Calculated properties

* reaction RuCp2* → Ru(Cp)* + (Cp)* on Ru(0001) precovered with 3.8 CO per nm², 1.59 nm² cell: harmonic transition-state theory on RPBE//rev-vdW-DF2 (remark: the saddle is mainly another motion than the bond's breaking; may be too fast, as any rise to the separated fragments isn't counted; the reactant is unbound in this method, so this means little) log10 of the forward rate constant in s⁻¹ (200 °C) -3.0, log10 of the forward rate constant in s⁻¹ (300 °C) -0.3, log10 of the forward rate constant in s⁻¹ (400 °C) 1.6
* HfZrO4 in Pc, N on O's site next to N on O's site, an ordered alloy, in its lowest form at each charge: HSE06 hybrid DFT (remark: the spin is unsure; its two charges lie on unlike sites or axes; not checked against measurements) transition level above valence band (+2/+1) 2.33 eV, pressure coefficient of the transition level's height above the valence band (+2/+1) -14 meV/GPa, pressure coefficient of the transition level's depth below the conduction band (+2/+1) 25 meV/GPa
* gas-phase protolytic ligand exchange between Ga(CH₃)₃ and CH₃C(O)OH forming Ga(CH₃C(O)O)(CH₃)₂ and CH₄: r²SCAN-D4//ωB97X-D3(BJ) reaction enthalpy at 298 K -167.1 kJ/mol
* GaAs, complex of a Te substitutional on As and a missing Ga atom, charge -1, spin 1/2, about Cs symmetry, nucleus: As with 4 Ga at 2.45 to 2.47 Å, 4.05 Å from the atom with the most spin: r²SCAN on HSE06 geometries (remark: sensitive to the k-mesh) net spin on the atom (in its Voronoi cell) 0.037 electrons
* gas-phase reaction Hf(MeCp)2(CH3)2 + Si(OH)2(OSiH3)2 → Hf(OSi(OH)(OSiH3)2)(MeCp)2(CH3) + CH4, second reactant: a molecular model of a geminal silanol; surface modeled: silica: transition-state theory with Eckart tunneling on PBE0-D3(BJ)//ωB97X-D3(BJ) (remark: not checked against measurements; overstated, as the saddle lies below the reactants) log10 of the rate constant in cm³ molecule⁻¹ s⁻¹ (100 °C, high-pressure limit) -17.9, log10 of the rate constant in cm³ molecule⁻¹ s⁻¹ (200 °C, high-pressure limit) -18.0, log10 of the rate constant in cm³ molecule⁻¹ s⁻¹ (300 °C, high-pressure limit) -18.1, log10 of the rate constant in cm³ molecule⁻¹ s⁻¹ (400 °C, high-pressure limit) -18.1
* a-In–Ga–Zn–O with cation ratio In:Ga:Zn = 1:3:6, O atom (bonded to 2 Ga and 1 Zn; 3.63 Å from the defect) at an O vacancy holding one H (charge -1; as H on metal; the missing O was bonded to 4 Zn; nearest metals Zn at 1.6 Å, Zn at 1.8 Å, Zn at 1.8 Å, Zn at 2.3 Å and Zn at 3.1 Å): r2SCAN meta-GGA (remark: such values missed their lab check; a learned potential made the glass; metals trap two of the electrons, and in HSE06 such forms are almost never as stable as charge +1; the sign means little, as η is near 1) quadrupole coupling C_Q of ¹⁷O -4.71 MHz, field-gradient asymmetry η 0.98
* β-Si3N4(0001) with 6.0 OH and 6.0 NH per nm², C atom (bonded to 2 H, C and Al; C-C 1.53 Å, C-Al 2.00 Å) of intact adsorbed AlEt3, coverage 0.67 per nm²: HSE06 ΔSCF on r²SCAN+rVV10 geometries (remark: not checked against measurements; the surface is metastable, as it has a lower form) core-level C 1s binding-energy shift (relative to C bonded to 2 H, C and Al in gaseous AlEt3) -0.74 eV
* a-In–Ga–Zn–O with cation ratio In:Ga:Zn = 1:4:1, Ga atom (bonded to 4 O; 3.02 Å from the defect) at interstitial H (charge -1; as a hydroxyl; nearest metals Ga at 2.3 Å, Zn at 2.6 Å, Ga at 2.6 Å, In at 2.8 Å and Zn at 2.9 Å): LAK on r²SCAN geometries (remark: such values missed their lab check; a learned potential made the glass; metals trap two of the electrons, and in HSE06 such forms are almost never as stable as charge +1; includes a lasting rearrangement of the glass) quadrupole coupling C_Q of ⁷¹Ga -14.7 MHz
* H grain-boundary diffusion in fcc Cu along the Σ5 (210)[001] symmetric tilt boundary: r2SCAN meta-GGA (remark: this method missed its lab check) energy of the substitutional H above the most stable state of H there 0.27 eV, energy of the interstitial H above the most stable state of H there 0.00 eV
* Co(tmeda)Cl2 adsorbed on Si-terminated CoSi2(111) precovered with 8.1 Cl per nm², 1.49 nm² cell, tmeda: tetramethylethylenediamine: r²SCAN+rVV10//rev-vdW-DF2 (remark: the same calculation in rev-vdW-DF2 missed its lab check on clean surfaces; the surface itself rearranges; an adsorbed state may be short-lived; the clean surface was searched harder than the layer; it binds differently on the clean surface) change in adsorption energy from the clean surface (positive if weaker) 1.38 eV
* a Si dangling bond (backed by two O and one Si) near the interface of SiO2 on Si0.75Ge0.25(110) strained to Si, 1.4 Å into the amorphous SiO2 from interface 1, total charge 0, reaction: Si-F + H2O → Si-OH + HF: r²SCAN+rVV10 (remark: one path at one site in one model; an end point may not be fully relaxed; more than one step, with one saddle converged; not checked against measurements) energy of the transition state relative to the neutral passivated site alone and H2O in the gas 0.88 eV
* bare monoclinic-phase HfO₂ (1̄11) substrate, adsorbed atomic O, coverage 0.76 per nm²: r²SCAN on r²SCAN+rVV10 geometries shift of the vacuum level by the adsorbate (relative to the adsorbate-free surface) 0.07 eV
* amorphous In-Ga-Zn oxide (In:Ga:Zn = 5:1:6), Zn atom (bonded to 4 O; 3.15 Å from the defect) at an O vacancy with one H 2.0 Å away (charge -1; as H on metal; the missing O was bonded to 1 In, 1 Ga and 1 Zn; the metals nearest to the vacant site are Zn at 1.6 Å, Ga at 1.7 Å, In at 2.3 Å, Zn at 3.4 Å and In at 3.4 Å): LAK on r²SCAN geometries (remark: such values missed their lab check; a learned potential made the glass; it may ionize in a larger cell; metals trap two of the electrons, and in HSE06 such forms are almost never as stable as charge +1) quadrupole coupling C_Q of ⁶⁷Zn -17.6 MHz
* interstitial H in amorphous In-Al-Zn oxide (In:Al:Zn = 3:1:2), mean over samples: DD-PBE0 (remark: a learned potential made the glass; the activation energy is too high, to judge by measurements on In-Ga-Zn oxides) long-range migration barrier from the deepest site (charge +1) 1.37 eV
* bare Al(111), ordered monolayer of the thiol C12H26S (R-SH → RS* + ½ H2, R = dodecyl), 4.15 molecules per nm², 2 per cell: rev-vdW-DF2 (remark: this kind of calculation missed its lab check) monolayer thickness (from the uncoated surface's top atom to the molecules', not counting H) 13.6 Å
* single interstitial Li atom in a-W₄N, relaxed from the largest voids, mean over sites: RPBE on r²SCAN geometries (remark: the same calculation in r2SCAN missed its lab check; a learned potential made the glass; some hops don't start from their lowest state; single hops understate the barrier to diffusion) barrier of the easiest single hop 1.37 eV, solution energy at the easiest hop's saddle (against bulk Li) 1.61 eV
* Al₈SbAs₇ in F4̄3m, Ge substitutional on Sb, an ordered alloy: DD-RSH-CAM (remark: may be too deep; this method missed its lab check) transition level above valence band (0/-1) 0.44 eV, transition level below conduction band (0/-1) 1.35 eV
* (101) surface of α-cristobalite SiO₂ with 4.9 Q³ silanols per nm², reaction O-B(OMe)2* + H2O → O-B(OH)(OMe)* + MeOH (co-reactant's ligand exchange; following O-H* + B(OMe)3 → O-B(OMe)2* + MeOH; the grafted B is bonded to one O of the surface), 1.63 nm² cell: transition-state theory on r²SCAN+rVV10 (remark: this method missed its lab check on barriers; a higher saddle may lie on the way; the products lie above the transition state) log10 of the rate constant of crossing the barrier in s⁻¹ (from the adsorbed state, 300 °C) 5.8, log10 of the rate constant of crossing the barrier in s⁻¹ (from the adsorbed state, 400 °C) 6.6
* Ru(CO)₄ adsorbed on the CH₃CH(CH₂)CH₃-precovered Al-terminated RuAl(100) surface (1.9 CH₃CH(CH₂)CH₃/nm²), 1.07 nm² cell: RPBE//rev-vdW-DF2 (remark: the same calculation in rev-vdW-DF2 missed its lab check on clean surfaces; an adsorbed state may be short-lived; it may split as it lands) adsorption energy (negative if bound) -1.13 eV, change in adsorption energy from the clean surface (positive if weaker) 0.84 eV
* gaseous OsCp2, name: bis(cyclopentadienyl)osmium: G0W0@ωB97X-D3(BJ)//ωB97X-D3(BJ) (remark: not checked against measurements) binding energy of occupied level 1 (counted from the highest, with levels of like energy grouped) 7.1 eV, binding energy of occupied level 2 (counted from the highest, with levels of like energy grouped) 8.8 eV, binding energy of occupied level 3 (counted from the highest, with levels of like energy grouped) 10.2 eV, binding energy of occupied level 4 (counted from the highest, with levels of like energy grouped) 12.2 eV, binding energy of occupied level 5 (counted from the highest, with levels of like energy grouped) 13.0 eV, binding energy of occupied level 6 (counted from the highest, with levels of like energy grouped) 13.8 eV
* gas-phase abstraction Sn(N(CH₃)₂)4 + CH₃ → Sn(CH₃NCH₂)(N(CH₃)₂)3 + CH₄: PW6B95-D3(BJ)//ωB97X-D3(BJ) (remark: the same calculation in ωB97M-V missed its lab check on activation energies) activation enthalpy at 298 K (from separated reactants, doublet path) 17.3 kJ/mol
* gallium dangling bond back-bonded to three nitrogen atoms near the interface of Si₃N₄ on polar Al₀.₂₅Ga₀.₇₅N faces, 0.6 Å into the Al0.25Ga0.75N from interface 1, the metal face, (0001), of Al0.25Ga0.75N against Si3N4, total charge 0, reaction: Ga-H → bare Ga + H on a nearby anion: r2SCAN meta-GGA (remark: one path at one site in one model; a route with other bond changes is lower; the products have a lower arrangement; only H's modes are counted; not checked against measurements) zero-point correction to the forward barrier (with hydrogen) -0.029 eV, zero-point correction to the forward barrier (with deuterium) -0.021 eV, zero-point correction to the reverse barrier (with hydrogen) -0.135 eV, zero-point correction to the reverse barrier (with deuterium) -0.096 eV, zero-point correction to the reaction energy (with hydrogen) 0.106 eV, zero-point correction to the reaction energy (with deuterium) 0.075 eV
* BP (F-43m) with O on 6.25% of the P sites (2.7×10²¹ cm⁻³), periodic array of neutral dopants, at the undoped r2SCAN lattice, site symmetry 3m, no spin-orbit coupling: r2SCAN meta-GGA (remark: not checked against measurements) calculated mean energy of the majority-spin impurity band in the gap (above the valence band edge) 0.65 eV, calculated bottom of the majority-spin impurity band in the gap (above the valence band edge) 0.50 eV, calculated top of the majority-spin impurity band in the gap (above the valence band edge) 0.76 eV, filling of the majority-spin impurity band in the gap 100 %, share on O of the majority-spin impurity band in the gap 7 %, share on O's neighbors of the majority-spin impurity band in the gap 43 %
* hexagonal La₂O₃, complex of a N substitutional on O and a Si substitutional on La, charge +1, spin 1/2, on the O site with 6 La at a mean 2.73 Å, about Cs symmetry, nucleus: O with 1 Si at 1.65 Å and 3 La at 2.67 to 2.82 Å, 3.15 Å from the atom with the most spin, mean of 2 alike: r²SCAN on HSE06 geometries (remark: this charge is never the stable one) quadrupole coupling eQVzz/h of ¹⁷O -2.94 MHz, net spin on the atom (in its Voronoi cell) 0.018 electrons